First-principles data

CaBiO₂I (Cmcm, #63), substitutional N on the O site, sublattice concentration 1/12
functional: PBEsol
total spin magnetic moment of the cell: 1 μ_B
max. atomic spin moment ms: 0.479 μ_B

Ti₅O₉ (P1̄, #2), substitutional As on the O site (site 8 of 9), sublattice concentration 1/18
functional: HSE12s
total spin magnetic moment of the cell: 3 μ_B
max. atomic spin moment ms: 0.714 μ_B